Simulation summary

formula; space group; case; theory; remark; result
GaP; F-43m; Ni migration by the interstitial mechanism, zinc-blende, charge 0; HSE; -; migration barrier (in all three dimensions) 0.64 eV
Ge1 Hg2 O4; No. 70; point defect V_Ge; HSE; further charges may be stable; "transition level above valence band (0/-2) 2.25 eV; transition level below conduction band (0/-2) 0.04 eV"
(0001) H13 Li1 Mg4 Os2 surface; No. 194; terminated by MgH3 over Os; r²SCAN; -; surface energy 0.52 J/m2
HfBi2; Fmmm; -; r2SCAN+rVV10; -; calculated layer band gap 0.00 eV